1. Pd2Si (P-62m): r2SCAN+rVV10//rev-vdW-DF2 (remark: counts from a falsely ferromagnetic state of an element) harmonic enthalpy of formation at 298 K -0.694 eV/atom
2. beta-N4Si3, gold dopant on a silicon site (Au_Si), total spin moment of 2 μB in the +1 charge state and 1 μB in the 0 charge state: r2SCAN (remark: the spin is unsure) mass-weighted displacement ΔQ between the charge states (+1/0) 1.00 amu^½ Å, largest displacement of an atom between the charge states (+1/0) 0.08 Å
3. the gas-phase ion-pair formation e⁻ + Hf(SiCl3)Cl3 → HfCl3⁺ + SiCl3⁻ + e⁻: PBE0-D3(BJ)//ωB97X-D3(BJ) (remark: not checked against measurements) thermochemical threshold energy at 0 K 7.68 eV
4. Ge_i in amorphous Al2O3, q = +3, midgap Fermi level, mean over the most stable site in each supercell: DD-PBE0 on r2SCAN geometries (remark: not checked against measurements; a learned potential made the glass) solution energy (against a free Ge atom) -1.72 eV
5. amorphous Al2O3 with 7.2 OH per nm², acetone adsorbed, 1.11 nm² cell: transition-state theory on rev-vdW-DF2//r2SCAN+rVV10 (remark: not checked against measurements; includes a surface proton's move; one patch of a glass that a learned potential made; the slab has a lower form) Arrhenius activation energy of molecular desorption (250 °C) 0.91 eV, log10 of the rate constant of molecular desorption in s⁻¹ (150 °C) 7.0, log10 of the rate constant of molecular desorption in s⁻¹ (250 °C) 9.1, log10 of the rate constant of molecular desorption in s⁻¹ (350 °C) 10.5, log10 of the rate constant of molecular desorption in s⁻¹ (450 °C) 11.5
6. a-In–Ga–Zn–O with cation ratio In:Ga:Zn = 3:1:1, In atom (bonded to 5 O; 2.68 Å from the defect) at an O vacancy holding two H (charge +2; as one H on metal and a hydroxyl; the missing O was bonded to 2 In and 2 Zn; nearest metals In at 2.0 Å, Zn at 2.2 Å, In at 2.4 Å, Zn at 2.7 Å and Zn at 3.1 Å): LAK on r2SCAN geometries (remark: such values missed their lab check, which had only other elements; a learned potential made the glass) quadrupole coupling C_Q of ¹¹⁵In 236 MHz
7. α-cristobalite SiO2(101) with 4.9 Q3 silanols (single Si-OH) per nm², reaction La-O-H* + Hf(NMe2)4 → La-O-Hf(NMe2)3* + HNMe2 (next cycle's ligand exchange; following O-H* + LaCp3 → O-La(C5H5)2* + CpH and then O-La(C5H5)2* + H2O → O-La(C5H5)(OH)* + CpH and then O-La(C5H5)(OH)* + H2O → O-La(OH)2* + CpH; the grafted La is bonded to two O and two OH of the surface), periodic surface cell, 1.63 nm²: HSE06-D3(BJ)//r2SCAN+rVV10 (remark: not checked against measurements; other bonds change too) adsorption energy before reaction (negative if bound) -2.59 eV
8. MoSi2 (I4/mmm), Ge on Si's site at the stacking fault on (110), with a shift of 1/4[1-11]: RPBE on r2SCAN geometries (remark: not checked against measurements) segregation energy (on the site nearest the fault plane, negative if bound) 0.055 eV, segregation energy (on the lowest site near the fault, negative if bound) -0.003 eV
9. formation of the NbO2⁺/Br⁻ ion pair in electron collisions with free NbO2Br molecules: CCSD(T)//ωB97X-D3(BJ) (remark: not checked against measurements; some of this molecule's thresholds have a large triples correction) thermochemical threshold energy at 0 K 8.57 eV
10. (30-31)[1-210] symmetric tilt grain boundary in AlB2-type TiB2: r2SCAN (remark: not checked against measurements) work of separation 5.79 J/m²
11. amorphous HfO2/amorphous SiO2 heterostructure, Hf atom (bonded to 5 O at 1.96 to 2.31 Å and 1 Hf at 3.63 Å; 2.1 Å from the defect's centre; 0.9 Å into the amorphous HfO2 from the interface) at an O vacancy (charge 0; 2.7 Å into the amorphous HfO2 from the interface) in a stack: HSE06 (remark: one small model of the interface) intrinsic-atomic-orbital (IAO) charge of Hf (ground state) 1.38 e
12. CH3C(CH)OH* → CH3C(C)OH* + H* on Rh(111): optB88-vdW//rev-vdW-DF2 (remark: the same calculation in rev-vdW-DF2 missed its lab check) activation barrier from the adsorbed reactant 0.19 eV